| compound | symmetry | method | result |
|---|---|---|---|
| Tl4V2O7 | R-3m | r²SCAN+rVV10 | CBM effective mass 1.19 m_0 |
| Cs3Mn2GeCl9 | P-3m1 | r²SCAN+rVV10 | E_f -1.87 eV per atom |